DFT results

[DFT-HSE06] hexagonal La2O3 (P-3m1), Ge on La's site next to Ge on La's site, charge +1, spin 1/2, about C1 symmetry, nucleus: O with 1 Ge at 1.87 Å and 5 La at 2.76 to 3.03 Å, 1.87 Å from the atom with the most spin (remark: this charge is never the stable one): ¹⁷O principal hyperfine coupling constant (smallest in magnitude) = -26.4 MHz, oxygen-17 hyperfine interaction tensor eigenvalue with the middle absolute value = -26.5 MHz, oxygen-17 hyperfine interaction tensor eigenvalue farthest from zero = -93.1 MHz, core contribution to the ¹⁷O Fermi contact term = 18.3 MHz
[LAK on r2SCAN geometries] amorphous In-Ga oxide (In:Ga = 3:1), O atom (bonded to 4 In; 3.11 Å from the defect) at an O vacancy (charge 0; the missing O was bonded to 4 In; nearest metals In at 1.7 Å, In at 2.2 Å, In at 2.4 Å, In at 2.8 Å and In at 3.3 Å) (remark: such values missed their lab check; a learned potential made the glass; it may ionize in a larger cell): C_Q(¹⁷O) = 3.50 MHz